| formula | symmetry | method | lowest Γ-point phonon frequency excluding acoustic modes (imaginary reported as negative) [cm⁻¹] |
|---|---|---|---|
| TlCaSbCl6 | #149 | PET-OMat-S (machine-learned potential) | 29.71 |